Q: What does r2SCAN meta-GGA give for Ge2 K2 O5 (No. 14)?
A: The EST (hole) is 1.00 eV and the depth of the in-gap state of the self-trapped hole is 2.20 eV.

Task: estimate the r²SCAN+rVV10 result for the (100) face of Ti₁₆N₁₇ (titanium nitride) (No. 2).
Answer: work function φ 3.3 eV

Task: estimate the r2SCAN meta-GGA result for Hg1 Li2 O4 Si1 (No. 62).
Answer: magnetic moment per atom 0.0 Bohr magnetons per atom

Q: What does r²SCAN+rVV10 give for Cu1 Li1 S3 Si1 (No. 9)?
A: The ΔHf is -0.9 eV per atom.